Formula	Symmetry	System	Theory	Remark	Isotropic component of the ¹⁷⁷Hf hyperfine tensor [MHz]	¹⁷⁷Hf dipolar HFC A_dip (A∥ = A_iso + 2A_dip) [MHz]
polar orthorhombic HfO2	Pca21, No. 29	W_Hf, charge 0, spin 1, about C1 symmetry, nucleus: Hf with 7 O at 2.04 to 2.25 Å, 3.51 Å from the atom with the most spin	r2SCAN on HSE06 geometries	hardly checked against measurements for such a metal; the electron may be partly the host's own; the isotropic part lacks core polarization	5.47	0.32